Sr2Rh3PdGe4 (space group P-4m2) | r2SCAN meta-GGA | states at the Fermi level: 0.74 per eV per atom
As2HgKRbZn (space group P3m1, trigonal) | r²SCAN+rVV10 | states at the Fermi level: 0.022 per eV per atom
AlBi2Hf4 (space group I4/mcm, tetragonal) | r2SCAN meta-GGA | states at the Fermi level: 0.65 per eV per atom
NiCu4Ga (space group C2/m) | r2SCAN meta-GGA | states at the Fermi level: 0.39 per eV per atom